Computed values

CrCo2Ni in P4/mmm was studied in r2SCAN, where its intraband plasma frequency equals 4.45 eV, its root mean square (RMS) electron velocity on the Fermi surface equals 3.57 ×10⁵ m/s, its resistivity–mean free path product (ρλ) equals 9.76 ×10⁻¹⁶ Ω m², its minimum unscreened plasma frequency equals 4.44 eV, its largest principal value of ω<sub>p</sub> equals 4.47 eV and its product of resistivity and electron mean free path along the most favourable axis equals 9.26 ×10⁻¹⁶ Ω m².